{"compound": "N2S3O5", "space_group": "Cm, no. 8", "method": "rev-vdW-DF2", "computed bandgap [eV]": 2.52}
{"compound": "BiMn5Te8", "space_group": "P3m1", "method": "r²SCAN+rVV10", "computed bandgap [eV]": 0.42}
{"compound": "Ca2NiGe", "space_group": "Cmcm", "method": "r2SCAN", "computed bandgap [eV]": 0.00}
{"compound": "Fe2Rb3Br2Cl7", "space_group": "C2/m, no. 12", "method": "r²SCAN+U+rVV10", "computed bandgap [eV]": 1.80}
{"compound": "vanadium(III) fluoride", "space_group": "P42/mnm, no. 136", "method": "r2SCAN", "computed bandgap [eV]": 0.87}
{"compound": "LiBaYSe3", "space_group": "P21/m", "method": "G0W0 with spin-orbit coupling", "computed bandgap [eV]": 2.84}
{"compound": "Ru3RbO5N", "space_group": "P21/m, no. 11", "method": "r²SCAN+rVV10", "computed bandgap [eV]": 0.11}
{"compound": "AlNaSiS4", "space_group": "I-4, no. 82", "method": "PBE", "computed bandgap [eV]": 3.88}
{"compound": "Ba2TlSbO6", "space_group": "Fm-3m, no. 225", "method": "PBE", "computed bandgap [eV]": 0.00}
{"compound": "WCd2MgO6", "space_group": "I4/m, no. 87", "method": "HSEsol", "computed bandgap [eV]": 3.35}
{"compound": "HfSCl", "space_group": "Pmmn, no. 59", "method": "r²SCAN+rVV10", "computed bandgap [eV]": 0.00}
{"compound": "GdMgPtPb", "space_group": "F-43m", "method": "r²SCAN+rVV10", "computed bandgap [eV]": 0.00}
{"compound": "NbTa2CuSe6", "space_group": "P6322, no. 182", "system": "without spin polarization", "method": "r²SCAN+rVV10", "computed bandgap [eV]": 0.00}
{"compound": "MgRbSb", "space_group": "P63/mmc, no. 194", "method": "HSEsol", "computed bandgap [eV]": 1.47}
{"compound": "Fe3Mn3LiP4", "space_group": "P-6m2, no. 187", "method": "PBE", "computed bandgap [eV]": 0.00}
{"compound": "Zn2NbTi2Sc", "space_group": "P4/mmm, no. 123", "method": "PBE", "computed bandgap [eV]": 0.00}
{"compound": "MnK2S2", "space_group": "Ibam, no. 72", "method": "r²SCAN+rVV10", "computed bandgap [eV]": 2.83}
{"compound": "Ag3Cu2Au3S4", "space_group": "R-3m", "method": "DD-r²SCANH with spin-orbit coupling", "computed bandgap [eV]": 1.75}
{"compound": "reidite (zirconium silicate)", "experiment": "ZrSiO4 (phase not stated): band gap 6.5 eV (approximate)", "method": "r2SCAN", "computed bandgap [eV]": 4.75}
{"compound": "K2HgTe2", "space_group": "Ibam", "method": "r2SCAN", "computed bandgap [eV]": 1.36}
{"compound": "LaAgF4", "space_group": "P4/mmm", "method": "r2SCAN", "computed bandgap [eV]": 3.17}
{"compound": "AgCs2Cl4", "space_group": "Cmce, no. 64", "method": "HSEsol", "computed bandgap [eV]": 1.33}
{"compound": "In5Au2Ag3Se10", "space_group": "Cm, no. 8", "method": "r²SCAN+rVV10", "computed bandgap [eV]": 0.94}
{"compound": "MnCuAl5", "space_group": "Cmc21", "method": "r2SCAN", "computed bandgap [eV]": 0.00}